With r²SCAN, we obtain for the (10-10) surface of HfZrN (space group P3m1) (ending in Hf over N) a WF of 3.89 eV. Calculations on CsCl-type NiSi(111) (terminated by half a plane of Si over Ni) with r²SCAN yield a WF of 4.97 eV. As measured, NiSi (Pnma) has a work function of 4.84 eV (approximate value).